DFT results

* bare W(110), reaction [C2H3O2]* + AlMe3 → Me* + [C2H3O2]AlMe2* (AlMe3 = trimethylaluminium) at a full inhibitor layer of acetic acid (bound by AcOH → C2H3O2* + ½ H2; 7.4 per nm²), 1.48 nm² cell, gas at 10 Pa: transition-state theory on optB88-vdW//r2SCAN+rVV10 (remark: not checked against measurements; from a constrained structure, not a true saddle; the top may be a constrained point on the way into the layer; with estimated vibrations) Arrhenius activation energy at 250 °C, relative to the adsorbed state 2.91 eV, lg(k/s⁻¹) for the reaction starting from the adsorbed state, 250 °C -12.5, log10 of the reverse rate constant in s⁻¹ at 250 °C 5.4, log10 of forward reaction events per site per second at 250 °C, disregarding the reverse reaction -15.3
* amorphous Si3N4 with 4.3 NH2 and 4.3 NH per nm², reaction Ru(tmm)(CO)3 → Ru(tmm)(CO)2* + CO (Ru(tmm)(CO)3 = tricarbonyl(trimethylenemethane)ruthenium) at a full inhibitor layer of hexafluoroacetylacetone (enol) (bound by Hhfac + NH2* → C5HO2F6* + NH3; 1.7 per nm²), less one molecule per cell,, 1.16 nm² cell, gas at 10 Pa: transition-state theory on rev-vdW-DF2//r2SCAN+rVV10 (remark: not checked against measurements; an unconfirmed saddle; its edge-sharing tetrahedra may be unusually reactive; one patch of a glass that a learned potential made; the slab has a lower form; with estimated vibrations) Arrhenius activation energy at 250 °C, relative to the adsorbed state 1.86 eV, lg(k/s⁻¹) for the reaction starting from the adsorbed state, 250 °C -4.5, log10 of the reverse rate constant in s⁻¹ at 250 °C 6.9, lg of the reactive collision probability at the surface at 250 °C -16.8
* hydroxylated m-ZrO₂(-111), bridging OH coverage 4.5 nm⁻², reaction O-H* + HfCpCl3 → O-HfCl3* + CpH (HfCpCl3 = trichloro(cyclopentadienyl)hafnium), 1.33 nm² surface unit cell, gas-phase pressure of 10 Pa: transition-state theory on rev-vdW-DF2//r2SCAN+rVV10 (remark: this method missed its lab check on sticking probabilities; a higher saddle may lie on the way; includes a rearrangement of the surface) Arrhenius activation energy at 250 °C, relative to the adsorbed state 0.85 eV, lg(k/s⁻¹) for the reaction starting from the adsorbed state, 250 °C 5.3
* clean TiN(100), reaction [C2H5O]* + MoF6 → F* + [C2H5O]MoF5 at a full inhibitor layer of ethanol (bound by EtOH → C2H5O* + ½ H2; 6.7 per nm²), 1.78 nm² surface unit cell, gas-phase pressure of 10 Pa: transition-state theory on r2SCAN+rVV10 (remark: not checked against measurements; each molecule is taken to wait as the bound ion; from a constrained structure, not a true saddle; its electronic state is in doubt; the adsorbed precursor is ionized, so this holds only at about one per cell; with estimated vibrations) Arrhenius activation energy at 400 °C, relative to the adsorbed state 0.92 eV, log10 of the pre-exponential factor for the reaction from the adsorbed state in s⁻¹ at 400 °C 10.8, lg(k/s⁻¹) for the reaction starting from the adsorbed state, 400 °C 3.9
* model SiOCH: methylated a-SiO₂, 2.8 Si-CH₃ nm⁻², 1.4 OH nm⁻², reaction [C10H22Si]H* + RuO4 → [C10H22Si]ORuO2(OH)* at a full inhibitor layer of (dimethylamino)dimethyl(octyl)silane (bound by SiMe2(nOct)(NMe2) + H* → SiC10H23* + C2H7N; 0.7 per nm²), 1.45 nm² surface unit cell, gas-phase pressure of 10 Pa: transition-state theory on optB88-vdW//r2SCAN+rVV10 (remark: not checked against measurements; one patch of a glass that a learned potential made; the slab may have a lower form; with estimated vibrations) Arrhenius activation energy at 250 °C, relative to the adsorbed state 0.83 eV, lg(k/s⁻¹) for the reaction starting from the adsorbed state, 250 °C 4.2, log10 of the reverse rate constant in s⁻¹ at 250 °C 3.0, log10 of forward reaction events per site per second at 250 °C, disregarding the reverse reaction -3.1
* bare Cu(111), reaction HfCp(NMe2)3 → C11H22HfN3* + H* (by C-H scission; HfCp(NMe2)3 = (cyclopentadienyl)tris(dimethylamido)hafnium) at a full inhibitor layer of butyl(dimethylamino)dimethylsilane (bound by SiMe2(nBu)(NMe2) → SiC8H20N* + ½ H2; 1.3 per nm²), 1.48 nm² cell, gas at 10 Pa: transition-state theory on optB88-vdW//r2SCAN+rVV10 (remark: not checked against measurements; with estimated vibrations) Arrhenius activation energy at 250 °C, relative to the adsorbed state 1.18 eV, lg(k/s⁻¹) for the reaction starting from the adsorbed state, 250 °C 1.4, lg of the reactive collision probability at the surface at 250 °C -7.9
* pristine Mo(110), reaction Ru(EtCp)2 → C14H17Ru* + H* (by C-H scission; Ru(EtCp)2 = bis(ethylcyclopentadienyl)ruthenium) at a full inhibitor layer of trimethoxy(propyl)silane (bound by Si(nPr)(OMe)3 → SiC5H13O2* + CH2O* + ½ H2; 2.0 per nm²), less one molecule per cell,, 1.54 nm² surface unit cell, gas-phase pressure of 10 Pa: transition-state theory on r2SCAN+rVV10 (remark: not checked against measurements; with estimated vibrations) Arrhenius activation energy at 250 °C, relative to the adsorbed state 0.07 eV, log10 of the pre-exponential factor for the reaction from the adsorbed state in s⁻¹ at 250 °C 13.1, lg(k/s⁻¹) for the reaction starting from the adsorbed state, 250 °C 12.4, log10 of the reverse rate constant in s⁻¹ at 250 °C 1.5, lg of the reactive collision probability at the surface at 250 °C 0.0
* amorphous HfO2 with 6.7 OH per nm², reaction O-H* + Hf(OtBu)4 → O-Hf(OtBu)3* + tBuOH (Hf(OtBu)4 = tetrakis(tert-butoxo)hafnium) at a full inhibitor layer of aniline (bound by aniline + OH* → C6H6N* + H2O; 4.2 per nm²), 1.19 nm² cell, gas at 10 Pa: transition-state theory on rev-vdW-DF2//r2SCAN+rVV10 (remark: not checked against measurements; a surface atom is drawn up, over an unknown barrier; an unconfirmed saddle; crowded by its periodic images; one patch of a glass that a learned potential made; with estimated vibrations) Arrhenius activation energy at 250 °C, relative to the adsorbed state 2.35 eV, lg(k/s⁻¹) for the reaction starting from the adsorbed state, 250 °C -13.9
* bare Ru(0001), reaction Et2S → C4H9S* + H* (by C-H scission; Et2S = diethyl sulfide), 1.01 nm² cell, gas at 10 Pa: transition-state theory on optB88-vdW//r2SCAN+rVV10 (remark: r2SCAN+rVV10 missed its lab check on sticking probabilities) Arrhenius activation energy at 250 °C, relative to the adsorbed state 0.51 eV, lg(k/s⁻¹) for the reaction starting from the adsorbed state, 250 °C 8.0, log10 of the reverse rate constant in s⁻¹ at 250 °C 5.3, lg of the reactive collision probability at the surface at 250 °C 0.0
* amorphous Ta2O5 with 4.7 OH per nm², reaction O-H* + MoO2Cl2 → O-MoO2Cl* + HCl, 1.27 nm² cell, gas at 10 Pa: transition-state theory on HSE06-D3(BJ)//r2SCAN+rVV10 (remark: r2SCAN+rVV10 missed its lab check on sticking probabilities; a higher saddle may lie on the way; a lower path may exist; a proton moves first, over the path's highest saddle; includes a surface proton's move; one patch of a glass that a learned potential made; other bonds change too; the slab has a lower form; with estimated vibrations) Arrhenius activation energy at 250 °C, relative to the adsorbed state 0.47 eV, lg(k/s⁻¹) for the reaction starting from the adsorbed state, 250 °C 8.3
* a-Al₂O₃ (7.2 OH/nm²), reaction O-H* + MoOF4 → O-MoOF3* + HF at a full inhibitor layer of acetic acid (bound by AcOH + OH* → C2H3O2* + H2O; 5.4 per nm²), less one molecule per cell,, 1.11 nm² surface unit cell, gas-phase pressure of 10 Pa: transition-state theory on r2SCAN+rVV10 (remark: not checked against measurements; one patch of a glass that a learned potential made; the reference layer relaxed to a lower form; the slab has a lower form; with estimated vibrations) Arrhenius activation energy at 400 °C, relative to the adsorbed state 1.52 eV, log10 of the pre-exponential factor for the reaction from the adsorbed state in s⁻¹ at 400 °C 13.2, lg(k/s⁻¹) for the reaction starting from the adsorbed state, 400 °C 1.9, log10 of the reverse rate constant in s⁻¹ at 400 °C 8.6, lg of the reactive collision probability at the surface at 400 °C -8.6
* a-Si₂N₂O (NH₂: 1.7 nm⁻², OH: 3.4 nm⁻², NH: 3.4 nm⁻²), reaction N-H* + MoCl5 → N-MoCl4* + HCl at a full inhibitor layer of (dimethylamino)trimethylsilane (bound by SiMe3(NMe2) + H* → SiC3H9* + C2H7N; 2.5 per nm²), 1.18 nm² surface unit cell, gas-phase pressure of 10 Pa: transition-state theory on optB88-vdW//r2SCAN+rVV10 (remark: not checked against measurements; its edge-sharing tetrahedra may be unusually reactive; one patch of a glass that a learned potential made; the slab has a lower form; with estimated vibrations) Arrhenius activation energy at 400 °C, relative to the adsorbed state 0.64 eV, lg(k/s⁻¹) for the reaction starting from the adsorbed state, 400 °C 4.8, lg of the reactive collision probability at the surface at 400 °C -7.2
* amorphous WO3 with 4.1 OH per nm² (a model of tungsten's native oxide), carrying the product of Mo(CO)6 → Mo(CO)5* + CO, reaction Mo(CO)5* + H2 → Mo(CO)5(H2) (which leaves the surface), 1.46 nm² cell, gas at 10 Pa: transition-state theory on optB88-vdW//r2SCAN+rVV10 (remark: not checked against measurements; one patch of a glass that a learned potential made; the precursor's own reaction is doubtful) Arrhenius activation energy at 250 °C, relative to the adsorbed state 0.60 eV, lg(k/s⁻¹) for the reaction starting from the adsorbed state, 250 °C 5.9, log10 of the reverse rate constant in s⁻¹ at 250 °C 10.0, log10(k_des/s⁻¹) of the gaseous product at 250 °C 12.3, lg of the reactive collision probability at the surface at 250 °C -6.4
* amorphous MoO₃ surface bearing 4.1 OH groups per square nanometer, a model of the native oxide on Mo metal, reaction [C2H5O]* + Hf(NMe2)4 → NMe2* + [C2H5O]Hf(NMe2)3 (Hf(NMe2)4 = tetrakis(dimethylamido)hafnium) at a full inhibitor layer of ethanol (bound by EtOH + OH* → C2H5O* + H2O; 3.4 per nm²), 1.46 nm² surface unit cell, gas-phase pressure of 10 Pa: transition-state theory on r2SCAN+rVV10 (remark: not checked against measurements; from a constrained structure, not a true saddle; one patch of a glass that a learned potential made; with estimated vibrations) Arrhenius activation energy at 250 °C, relative to the adsorbed state 0.39 eV, log10 of the pre-exponential factor for the reaction from the adsorbed state in s⁻¹ at 250 °C 13.1, lg(k/s⁻¹) for the reaction starting from the adsorbed state, 250 °C 9.3, log10 of the reverse rate constant in s⁻¹ at 250 °C 6.7, lg of the reactive collision probability at the surface at 250 °C 0.0
* a-TiO₂ (4.1 OH/nm²), reaction O-H* + Ru(tmm)(CO)3 → O-Ru(CO)3(tmm·H)* (Ru(tmm)(CO)3 = tricarbonyl(trimethylenemethane)ruthenium) at a full inhibitor layer of acetylacetone (enol) (bound by Hacac + OH* → C5H7O2* + H2O; 2.0 per nm²), 1.46 nm² surface unit cell, gas-phase pressure of 10 Pa: transition-state theory on r2SCAN+rVV10 (remark: not checked against measurements; from a constrained structure, not a true saddle; one patch of a glass that a learned potential made; with estimated vibrations) Arrhenius activation energy at 250 °C, relative to the adsorbed state 1.45 eV, log10 of the pre-exponential factor for the reaction from the adsorbed state in s⁻¹ at 250 °C 12.7, lg(k/s⁻¹) for the reaction starting from the adsorbed state, 250 °C -1.2, log10 of the reverse rate constant in s⁻¹ at 250 °C 4.8, log10 of forward reaction events per site per second at 250 °C, disregarding the reverse reaction -7.6
* H-passivated Si(110) with a single H bonded to every outermost Si atom, reaction Si-H* + PH2(tBu) → Si-PH(tBu)* + H2 (PH2(tBu) = (tert-butyl)phosphine), 1.25 nm² surface unit cell, gas-phase pressure of 10 Pa: transition-state theory on optB88-vdW//r2SCAN+rVV10 (remark: r2SCAN+rVV10 missed its lab check on sticking probabilities; with estimated vibrations) Arrhenius activation energy at 250 °C, relative to the adsorbed state 1.90 eV, lg(k/s⁻¹) for the reaction starting from the adsorbed state, 250 °C -6.3, log10 of the reverse rate constant in s⁻¹ at 250 °C -5.5, lg of the reactive collision probability at the surface at 250 °C -19.2
* OH-covered wurtzite CoO(0001) (5.7 bridging OH/nm²) as a model for the native oxide on Co, reaction O-H* + HfCl4 → O-HfCl3* + HCl, 1.40 nm² surface unit cell, gas-phase pressure of 10 Pa: transition-state theory on HSE06-D3(BJ)//r2SCAN+rVV10 (remark: r2SCAN+rVV10 missed its lab check on sticking probabilities; includes a rearrangement of the surface; other bonds change too; the products lie above the transition state; the saddle covers only an earlier part of the step; the saddle covers only part of the step; with estimated vibrations) Arrhenius activation energy at 250 °C, relative to the adsorbed state 0.59 eV, lg(k/s⁻¹) for the reaction starting from the adsorbed state, 250 °C 6.7